We ran ωB97X-D3(BJ) on the gas-phase protolysis Pt(MeCp)(CH3)2I + HI → Pt(MeCp)(CH3)I2 + CH4 and found that its Pt-I distance (new bond, first product) is 2.58 Å, its Pt–I Mayer bond order in the first product (new bond) is 0.82, its charge on Pt in the first product from Hirshfeld population analysis is 0.41 e, its length of the newly formed H–C bond in the second product is 1.10 Å and its MBO(H–C) for the new bond in the second product is 1.00.